ZrNbS3 in P21/m | r²SCAN | net magnetic moment μ 0.00 μB per atom
Ni2ZrAl in Fm-3m | r²SCAN | net magnetic moment μ 0.00 μB per atom
Al4Si3O12 in I222 | r2SCANh | net magnetic moment μ 0.00 μB per atom
SnGeSeS in Pmc21 | optB86b-vdW | net magnetic moment μ 0.00 μB per atom
SnGe6Si in I-42m | HSEsol | net magnetic moment μ 0.00 μB per atom
Tb6Mg22Zr in R3m | r²SCAN (remark: 4f moments left out) | net magnetic moment μ 0.06 μB per atom
PbMgTeO6 in P321 | r²SCAN | net magnetic moment μ 0.00 μB per atom
Cs2Li2SeS in P21/m | HSE | net magnetic moment μ 0.00 μB per atom
In5As4P in I-4 | r²SCAN | net magnetic moment μ 0.00 μB per atom
Fe6Sn2N in I4/mmm | r²SCAN | net magnetic moment μ 0.00 μB per atom
Y2SnSb in R-3m | r²SCAN | net magnetic moment μ 0.00 μB per atom
La2NdO4 in P3m1 | r²SCAN (remark: 4f moments left out; the magnetic order is undecided) | net magnetic moment μ 0.14 μB per atom
CaGe2S2 in P-3m1 | r²SCAN | net magnetic moment μ 0.00 μB per atom
Pd4AgZnI in P4/mmm | r²SCAN | net magnetic moment μ 0.00 μB per atom
Mo4TlB4 in Immm | r²SCAN | net magnetic moment μ 0.00 μB per atom
CaLaLuHfO6 in Pc | r²SCAN | net magnetic moment μ 0.00 μB per atom
Na2CrO3 in Cc | r²SCAN (remark: the magnetic order is undecided) | net magnetic moment μ 0.33 μB per atom
MnFe5Ir2 in P4/mmm | r²SCAN | net magnetic moment μ 1.38 μB per atom
Fe2Au in I4/mmm | r²SCAN (remark: the magnetic order is undecided) | net magnetic moment μ 0.00 μB per atom
SbAsTe2S in P21/c | HSE06+D3 | net magnetic moment μ 0.00 μB per atom
Ca2Ni5O12 in P-1 | r2SCAN+U+rVV10 | net magnetic moment μ 0.00 μB per atom
Li8Ga in I4/mmm | r²SCAN | net magnetic moment μ 0.00 μB per atom
Ir3In3As4 in Im-3m | r2SCAN+rVV10 | net magnetic moment μ 0.00 μB per atom
K7Ga9S16 in P1 | r2SCAN+rVV10 | net magnetic moment μ 0.00 μB per atom
NiAg4O in I4/mmm | r²SCAN | net magnetic moment μ 0.00 μB per atom
Fe3Co2Si3 in P63/mcm | r²SCAN | net magnetic moment μ 0.91 μB per atom
lithium molybdate in R-3 | r2SCAN+U | net magnetic moment μ 0.00 μB per atom
RbPb26Se26F in R3m | HSEsol | net magnetic moment μ 0.00 μB per atom
Ba3NF3 in R-3 | r2SCAN+rVV10 | net magnetic moment μ 0.00 μB per atom
VP2O7 in P-1 | r2SCAN+U (remark: the magnetic order is undecided) | net magnetic moment μ 0.00 μB per atom
Pd3Be2P in P4/mmm | GGA-PBEsol | net magnetic moment μ 0.00 μB per atom
LiGeSeS in P21/c | r2SCAN+D4 | net magnetic moment μ 0.00 μB per atom